{"compound": "monoclinic RuMgCa2O6", "space_group": "#12", "system": "neutral Ru monovacancy, cell size N_atoms = 40", "method": "HSE12", "net μ_spin per cell [μB]": 0.000, "maximum local spin moment [μB]": 1.245}
{"compound": "rhombohedral ordered Cd0.6Hg0.4Se0.2Te0.8", "space_group": "#160", "system": "As atom occupying a Te lattice site (next to 1 Cd and 3 Hg), 1/16 substitution", "method": "BEEF-vdW", "remark": "doubtful: the moment doesn't fit the electron count, so bands are partly filled on this k-mesh", "net μ_spin per cell [μB]": 0.621, "maximum local spin moment [μB]": 0.059}
{"compound": "triclinic ordered Mg0.25Cd0.5Zn0.25O", "space_group": "#1", "system": "neutral Zn monovacancy, cell size N_atoms = 32", "method": "DFT (PBEsol)", "remark": "doubtful: it relaxed to a cell whose proportions differ from the given one's by over 8%", "net μ_spin per cell [μB]": 1.937, "maximum local spin moment [μB]": 0.253}
{"compound": "ilmenite NiTiO3", "space_group": "R-3", "system": "La substituting for Ti, 1 in 8", "method": "WC", "remark": "not the ground state", "net μ_spin per cell [μB]": 15, "maximum local spin moment [μB]": 1.498}
{"compound": "tetragonal Al2AgNi", "space_group": "#123", "system": "Fe atom occupying a Ni lattice site, 1/8 substitution", "method": "OFR2", "remark": "doubtful", "net μ_spin per cell [μB]": 1.731}
{"compound": "β-MoMgO4", "system": "Sn atom occupying a Mo lattice site (site 2 of 2), 1/4 substitution", "method": "LAK", "net μ_spin per cell [μB]": 2, "maximum local spin moment [μB]": 0.635}
{"compound": "Pt3Se4Te2", "system": "vanadium atom occupying a Pt lattice site (next to 3 Se and 3 Te) in a sheet, 1/9 substitution", "method": "HSE06 hybrid DFT", "net μ_spin per cell [μB]": 1, "maximum local spin moment [μB]": 1.908}
{"compound": "zeta-V2O5", "space_group": "#12", "system": "neutral O monovacancy (site 7 of 8), cell size N_atoms = 42", "method": "DFT (PBEsol)", "remark": "doubtful: the moment doesn't fit the electron count, so bands are partly filled on this k-mesh", "net μ_spin per cell [μB]": 1.333, "maximum local spin moment [μB]": 0.231}